Calculations on C17H20O in Cc with r2SCAN+rVV10 yield a Pugh's ratio B/G of 2.04, a P-wave velocity VP of 3.81 km s⁻¹, a vt of 2.07 km s⁻¹, a vm of 2.31 km s⁻¹, a Debye temperature θD of 339 K and a minimum lattice thermal conductivity of 1.1 W/m-K.
With DFT-r2SCAN, we obtain for hexagonal Laves phase Ru2Gd (remark: metallic, and in good metals electrons carry most of the heat) a Pugh's ratio B/G of 5.65, a P-wave velocity VP of 4.23 km s⁻¹, a vt of 1.60 km s⁻¹, a vm of 1.82 km s⁻¹, a Debye temperature θD of 207 K and a minimum lattice thermal conductivity of 0.60 W/m-K.
Calculations on CrSbTe3 in Pnma with r2SCAN+rVV10 yield a Pugh's ratio B/G of 1.74, a P-wave velocity VP of 3.05 km s⁻¹, a vt of 1.74 km s⁻¹, a vm of 1.93 km s⁻¹, a Debye temperature θD of 187 K and a minimum lattice thermal conductivity of 0.38 W/m-K.
Calculations on Al3IrSc3Si2 in P-62m with DFT-r2SCAN (remark: metallic, and in good metals electrons carry most of the heat) yield a Pugh's ratio B/G of 1.35, a P-wave velocity VP of 6.90 km s⁻¹, a vt of 4.21 km s⁻¹, a vm of 4.65 km s⁻¹, a Debye temperature θD of 537 K and a minimum lattice thermal conductivity of 1.3 W/m-K.